DFT results

Crystal, Space group, System, Functional, Remark, Substitution energy [eV]
cubic BaSi2, -, "Ca_Ba center, 1 in 16", rev-vdW-DF2, doubtful: it includes the strain energy of another functional's geometry, 0.26
Ga2AsSb, Pmn21, "Al substituting for Ga (site 3 of 4), 1 in 16", DFT (PBEsol), -, -0.09
trigonal TaGe2, "P3_212, #153", "Sb_Ge center, 1 in 18", PET-MAD-S 1.6 (machine-learned potential), -, 1.06
Zn4S3Te, R3m, "Cl substituting for Te (site 2 of 2), 1 in 6", r2SCAN+SOC, doubtful: it includes the strain energy of another functional's geometry, 0.27
trigonal Te, "P3_121, #152", "Cu_Te center, 1 in 27", OFR2, doubtful: it includes the strain energy of another functional's geometry, 0.83
Cu2CdGeSe2Te2, C2, "Ga substituting for Ge, 1 in 4", MACE-MPA-0 (machine-learned potential), -, -0.69
In3GaAl2As6, Pm, "Ge substituting for Al (site 2 of 2), 1 in 4", PBEsol+D3, doubtful: it includes the strain energy of another functional's geometry, 1.33
trigonal Pt2TaSe6, "P-3m1, #164", "Bi_Ta center, 1 in 4", DFT-LDA, doubtful: it includes the strain energy of another functional's geometry, 1.52
orthorhombic Ga4Pt3IrLa2, "C222, #21", "Pb_Ga center (site 2 of 3), 1 in 12", rev-vdW-DF2, doubtful: it includes the strain energy of another functional's geometry, 1.56
BaPt4B4, I4/m, "C substituting for B, 1 in 12", HSE06 hybrid DFT, -, 2.67
kesterite SnZnCu2S4, -, "Mn_Zn center, 1 in 4", HSE06 hybrid DFT, -, -0.41
Pt2Al3, P-3m1, "Si substituting for Pt, 1 in 18", HSE06 hybrid DFT, doubtful: it includes the strain energy of another functional's geometry, 3.56
monoclinic Zr3Hf4C3N4, "Cm, #8", "P_C center (site 2 of 3), 1 in 9", r2SCAN+SOC, doubtful: it includes the strain energy of another functional's geometry, 1.38
orthorhombic SnSi7, "Pmm2, #25", "As_Si center (site 4 of 7), 1 in 28", DFT (PBEsol), -, 0.39
triclinic Ga2PSb, "P1, #1", "Cd_Ga center (site 4 of 6), 1 in 12", TM, doubtful: it includes the strain energy of another functional's geometry, 1.03
K2HgGeI6, R3, "Au substituting for Hg, 1 in 4", PET-OMat-S (machine-learned potential), doubtful: it relaxed to a cell whose proportions differ from the given one's by over 8%, 0.91
triclinic Si2GeSn, "P1, #1", "As_Sn center (next to 4 Si), 1 in 8", HSE06 hybrid DFT, doubtful: it includes the strain energy of another functional's geometry, -0.30
tetragonal Al4NiPt2Ru, "I4/mmm, #139", "Au_Ni center, 1 in 4", SOGGA, -, 0.74
Sc4PdGa3, Pmm2, "Ta substituting for Sc (next to 7 Ga), 1 in 16", DFT (PBEsol), -, 1.27
Fe2Co3Ni3, P-4m2, "Mn substituting for Fe (next to 8 Co and 4 Ni), 1 in 8", PET-OMat-S (machine-learned potential), -, 0.13
Au3Ag, I4/mmm, "In substituting for Au (site 1 of 2), 1 in 24", r2SCAN meta-GGA, -, -0.44
trigonal ZrHf3S7Te, "P3m1, #156", "Y_Zr center, 1 in 4", HSE06+D3(BJ), -, -0.30
orthorhombic Y2CaO4, "Cmcm, #63", "Sr_Y center, 1 in 8", DFT (PBEsol), -, 4.45
monoclinic NiZr2Ge2, "C2/m, #12", "Co_Ni center, 1 in 6", optPBE-vdW, doubtful: it includes the strain energy of another functional's geometry, 0.18
V2WFe, Fm-3m, "Ti substituting for V, 1 in 16", r2SCAN-L, doubtful: it includes the strain energy of another functional's geometry, -0.15
Ir2Zn2Ga, P4/mbm, "Sn substituting for Zn, 1 in 12", optPBE-vdW, doubtful: it includes the strain energy of another functional's geometry, 0.59
Ti3Pt, Pm-3n, "Mo substituting for Pt, 1 in 8", PET-OMAD-S (machine-learned potential), -, 2.66
rhombohedral PtSe2, "R-3m, #166", "Bi_Pt center, 1 in 8", optB88-vdW, doubtful: it includes the strain energy of another functional's geometry, 1.04
tetragonal Al4ZnNi2Ti, "I4/mmm, #139", "Sc_Ti center, 1 in 4", SevenNet-l3i5 (machine-learned potential), -, -0.22
monoclinic Zr3Sr2O8, "C2/m, #12", "H_O center (site 1 of 3), 1 in 16", HSE06 hybrid DFT, -, 5.91
In3AlAsSb3, P3m1, "Cd substituting for Al, 1 in 4", DFT-LDA, doubtful: it includes the strain energy of another functional's geometry, 0.31
Ba2AgCu, Pmc21, "Sr substituting for Ba (next to 4 Ag and 3 Cu), 1 in 16", DFT (PBEsol), -, -0.07